formula	symmetry	case	functional	remark	result
triclinic Ta$_2$AgO$_6$ (tantalum silver oxide)	#2	at the lattice parameters of V$_2$AgO$_6$	TM	doubtful: a missing or small moment may come from starting with too little spin, or none	density of states N(E) averaged over approximately E$_F$ ± 0.2 eV 0.469 states/eV per atom
orthorhombic intermetallic Zr$_2$VRh$_3$	#71	-	PBEsol	-	density of states N(E) averaged over approximately E$_F$ ± 0.2 eV 0.937 states/eV per atom
Ca6In2O	Fm-3m	-	PBEsol	-	density of states N(E) averaged over approximately E$_F$ ± 0.2 eV 1.068 states/eV per atom; second-order elastic constant C$_{11}$ 31.75 GPa; second-order elastic constant C$_{12}$ 40.28 GPa; second-order elastic constant C$_{44}$ 34.02 GPa
tetragonal intermetallic HfZr$_4$In	#123	-	WC	-	density of states N(E) averaged over approximately E$_F$ ± 0.2 eV 1.144 states/eV per atom
orthorhombic intermetallic Fe$_5$CoNi$_4$	#65	-	r²SCAN	-	density of states N(E) averaged over approximately E$_F$ ± 0.2 eV 0.703 states/eV per atom; spin polarization P close to the Fermi level -62.02 %; maximum spin magnetic moment on a single atom 2.854 μB
monoclinic HfZr$_2$STe$_5$	#8	biaxial ε$_∥$ = +1%, (001) plane	rev-vdW-DF2	-	density of states N(E) averaged over approximately E$_F$ ± 0.2 eV 0.257 states/eV per atom; total energy per atom referenced to zero strain 0.915 meV per atom; average of the two in-plane principal stresses (tension taken as positive) 0.506 GPa
tetragonal V$_5$S$_4$ (vanadium sulfide)	#87	+1% axial strain in the [001] direction	MS-B86bl	-	density of states N(E) averaged over approximately E$_F$ ± 0.2 eV 0.621 states/eV per atom
hexagonal intermetallic NbPd$_2$Al	#194	-	PBEsol	-	density of states N(E) averaged over approximately E$_F$ ± 0.2 eV 0.660 states/eV per atom